cubic Y2O3 (Ia-3), F on O's site, in its lowest form at each charge by DFT-HSE06 (remark: not checked against measurements) → relaxation volume (charge +1, Fermi level at the valence band top) 1.1 Å³, relaxation volume (charge +1, Fermi level at the conduction band bottom) 5.8 Å³, slope of the formation energy with tensile biaxial strain in the (001) plane (charge +1, Fermi level at the valence band top, minimum over orientations) -15 meV/%, slope of the formation energy with tensile biaxial strain in the (001) plane (charge +1, Fermi level at the valence band top, maximum over orientations) -2 meV/%, slope of the formation energy with tensile strain under uniaxial stress along [110] (charge +1, Fermi level at the valence band top, minimum over orientations) -8 meV/%, slope of the formation energy with tensile strain under uniaxial stress along [110] (charge +1, Fermi level at the valence band top, maximum over orientations) 6 meV/%
Hf2Si (I4/mcm), missing silicon atom (v_Si) by DFT-r2SCAN → relaxation volume (96-site supercell) -3.6 Å³
zinc-blende Si0.5Ge0.5 (F-43m), interstitial hydrogen (H_i), an ordered alloy, in its lowest form at each charge by DD-r2SCAN (remark: not checked against measurements) → relaxation volume (charge +1, Fermi level at the valence band top) 10.7 Å³, relaxation volume (charge +1, Fermi level at the conduction band bottom) 8.1 Å³, slope of the formation energy with tensile biaxial strain in the (001) plane (charge +1, Fermi level at the valence band top) -75 meV/%, slope of the formation energy with tensile strain under uniaxial stress along [110] (charge +1, Fermi level at the valence band top, minimum over orientations) -52 meV/%, slope of the formation energy with tensile strain under uniaxial stress along [110] (charge +1, Fermi level at the valence band top, maximum over orientations) -20 meV/%
Al3Sc (Pm-3m), Al_Sc at the (111) APB, with a shift of 1/2[1-10] by r2SCAN (VASP) → relaxation volume (far from the fault) -1.2 Å³
GaN, tin atom occupying a gallium lattice site (Sn_Ga), in its lowest form at each charge by DFT-r2SCAN (remark: not checked against measurements) → relaxation volume (charge +1, Fermi level at the valence band top) 7.2 Å³, relaxation volume (charge +1, Fermi level at the conduction band bottom) 12.9 Å³, slope of the formation energy with tensile biaxial strain in the (001) plane (charge +1, Fermi level at the valence band top) -169 meV/%, slope of the formation energy with tensile strain under uniaxial stress along [100] (charge +1, Fermi level at the valence band top) -57 meV/%
HfZrO4 (Pc), F on O's site, an ordered alloy, in its lowest form at each charge by DD-r2SCAN (remark: not checked against measurements) → relaxation volume (charge 0) 3.1 Å³
Ni, phosphorus substitutional (P_Ni) by RPBE (remark: this method missed its lab check) → relaxation volume -1.2 Å³, slope of the formation energy with tensile biaxial strain in the (111) plane 19 meV/%, slope of the formation energy with tensile strain under uniaxial stress along [100] 4 meV/%
HfO2 (Pca21), interstitial Si, in the lowest form on its migration path by DFT-HSE06 (remark: a rival form or path lies close; not checked against measurements) → relaxation volume (charge +4, Fermi level at the valence band top) 19.1 Å³, relaxation volume (charge +4, Fermi level at the conduction band bottom) 24.8 Å³
Mo, zinc-vacancy complex (v_Mo–Zn_Mo), in the lowest form on its migration path by RPBE (remark: the same calculation in PBEsol missed its lab check) → relaxation volume -6.7 Å³
W, copper substitutional (Cu_W) by RPBE (remark: the same calculation in PBEsol missed its lab check) → relaxation volume -2.7 Å³, slope of the formation energy with tensile biaxial strain in the (110) plane 59 meV/%, slope of the formation energy with tensile strain under uniaxial stress along [100] 22 meV/%
rhombohedral LaAlO3 (R-3c), missing oxygen atom (v_O), in its lowest form at each charge by DD-r2SCAN (remark: rough, as the host's stress is far from linear; not checked against measurements) → relaxation volume (charge 0) -1.2 Å³, slope of the formation energy with tensile biaxial strain in the (001) plane (charge 0) 38 meV/%, slope of the formation energy with tensile strain under uniaxial stress along [100] (charge 0, minimum over orientations) -31 meV/%, slope of the formation energy with tensile strain under uniaxial stress along [100] (charge 0, maximum over orientations) 29 meV/%
TiSi2 (Cmcm), substitutional F (F_Si) in the off-centre configuration, the 4c Si site whose nearest neighbor is Si at 2.38 Å by DFT-r2SCAN → relaxation volume (216-site supercell) 3.3 Å³, distance from the defect atom to the nearest Ti atom 2.10 Å, displacement of the F defect atom from the center of its site 0.93 Å, Bader charge of the F defect atom -0.85 e
β-Si3N4 (P63/m), vacancy–arsenic complex (v_N–As_N), in the lowest form on its migration path by DFT-PBEsol (remark: not checked against measurements) → relaxation volume (charge +1, Fermi level at the valence band top) 10.5 Å³, relaxation volume (charge +1, Fermi level at the conduction band bottom) 12.6 Å³
fluorite-type NiSi2, chromium atom occupying a nickel lattice site (Cr_Ni) by DFT-PBEsol (remark: not checked against measurements) → relaxation volume -2.7 Å³, slope of the formation energy with tensile biaxial strain in the (001) plane 15 meV/%, slope of the formation energy with tensile strain under uniaxial stress along [100] 4 meV/%
4H-SiC, fluorine–arsenic complex (F_C–As_Si), in its lowest form at each charge by DFT-r2SCAN (remark: not checked against measurements) → relaxation volume (charge +1, Fermi level at the valence band top) 9.1 Å³, relaxation volume (charge +1, Fermi level at the conduction band bottom) 9.5 Å³, slope of the formation energy with tensile biaxial strain in the (001) plane (charge +1, Fermi level at the valence band top) -291 meV/%, slope of the formation energy with tensile strain under uniaxial stress along [100] (charge +1, Fermi level at the valence band top, minimum over orientations) -140 meV/%, slope of the formation energy with tensile strain under uniaxial stress along [100] (charge +1, Fermi level at the valence band top, maximum over orientations) -94 meV/%
MgO (Fm-3m), N on O's site next to a vacancy of O, in its lowest form at each charge by DD-r2SCAN (remark: not checked against measurements) → relaxation volume (charge -1, Fermi level at the valence band top) 6.9 Å³, relaxation volume (charge -1, Fermi level at the conduction band bottom) -3.5 Å³, slope of the formation energy with tensile biaxial strain in the (001) plane (charge -1, Fermi level at the valence band top, minimum over orientations) -112 meV/%, slope of the formation energy with tensile biaxial strain in the (001) plane (charge -1, Fermi level at the valence band top, maximum over orientations) -102 meV/%, slope of the formation energy with tensile strain under uniaxial stress along [110] (charge -1, Fermi level at the valence band top, minimum over orientations) -52 meV/%, slope of the formation energy with tensile strain under uniaxial stress along [110] (charge -1, Fermi level at the valence band top, maximum over orientations) -44 meV/%
B1 TaC, yttrium atom occupying a tantalum lattice site (Y_Ta) by DFT-r2SCAN (remark: not checked against measurements) → relaxation volume 6.8 Å³, slope of the formation energy with tensile biaxial strain in the (001) plane -235 meV/%, slope of the formation energy with tensile strain under uniaxial stress along [100] -100 meV/%
W5Si3 (I4/mcm), substitutional C (C_W) in the off-centre configuration, the 16k W site by DFT-r2SCAN → relaxation volume (192-site supercell) -0.5 Å³, distance from the defect atom to the nearest W atom 2.06 Å, displacement of the C defect atom from the center of its site 1.21 Å, Bader charge of the C defect atom -1.39 e
diamond-cubic Ge (Fd-3m), As on Ge's site next to P on Ge's site, in its lowest form at each charge by DFT-HSE06 (remark: the pair may not be bound) → relaxation volume (charge +1, Fermi level at the valence band top) 1.4 Å³, relaxation volume (charge +1, Fermi level at the conduction band bottom) 9.6 Å³, slope of the formation energy with tensile biaxial strain in the (001) plane (charge +1, Fermi level at the valence band top) -9 meV/%, slope of the formation energy with tensile strain under uniaxial stress along [110] (charge +1, Fermi level at the valence band top, minimum over orientations) -36 meV/%, slope of the formation energy with tensile strain under uniaxial stress along [110] (charge +1, Fermi level at the valence band top, maximum over orientations) 28 meV/%
CuAu-type In0.5Ga0.5As, interstitial silver (Ag_i), an ordered alloy, in the lowest form on its migration path by DFT-HSE06 (remark: a rival form or path lies close; not checked against measurements) → relaxation volume (charge +1, Fermi level at the valence band top) 16.2 Å³, relaxation volume (charge +1, Fermi level at the conduction band bottom) 32.9 Å³
Al, niobium substitutional (Nb_Al) by DFT-PBEsol (remark: this method missed its lab check) → relaxation volume 0.3 Å³, slope of the formation energy with tensile biaxial strain in the (111) plane -2 meV/%, slope of the formation energy with tensile strain under uniaxial stress along [100] 0 meV/%
GaAs, hydrogen–carbon complex (H_i–C_As), in its lowest form at each charge by DFT-r2SCAN → relaxation volume (charge 0) -11.6 Å³, slope of the formation energy with tensile biaxial strain in the (001) plane (charge 0) 60 meV/%, slope of the formation energy with tensile strain under uniaxial stress along [110] (charge 0, minimum over orientations) 4 meV/%, slope of the formation energy with tensile strain under uniaxial stress along [110] (charge 0, maximum over orientations) 55 meV/%
bixbyite In2O3, fluorine atom occupying an oxygen lattice site (F_O), in its lowest form at each charge by DFT-HSE06 (remark: not checked against measurements) → relaxation volume (charge +1, Fermi level at the valence band top) 2.1 Å³, relaxation volume (charge +1, Fermi level at the conduction band bottom) 8.1 Å³, slope of the formation energy with tensile biaxial strain in the (001) plane (charge +1, Fermi level at the valence band top, minimum over orientations) -29 meV/%, slope of the formation energy with tensile biaxial strain in the (001) plane (charge +1, Fermi level at the valence band top, maximum over orientations) -17 meV/%, slope of the formation energy with tensile strain under uniaxial stress along [110] (charge +1, Fermi level at the valence band top, minimum over orientations) -20 meV/%, slope of the formation energy with tensile strain under uniaxial stress along [110] (charge +1, Fermi level at the valence band top, maximum over orientations) 3 meV/%
AuAl2 (Fm-3m), missing aluminum atom (v_Al) by DFT-r2SCAN → relaxation volume (96-site supercell) -2.6 Å³